Computed values

Crystal & Symmetry & Theory & Density of states within about 0.4 eV of the Fermi level [states/eV per atom] \\
\hline
Hf4NbWN6 & Amm2 & rMS-RPBEl & 0.310 \\